First-principles data

HSE predicts that C on Al's site next to Mg on Al's site in α-Al2O3 (space group R-3c) (charge +1, spin 1/2, about C1 symmetry, nucleus: O with 3 Al at 1.77 to 1.87 Å, 2.61 Å from the atom with the most spin) has a net p-electron spin within the atom's projector augmented-wave sphere of 0.028 electrons.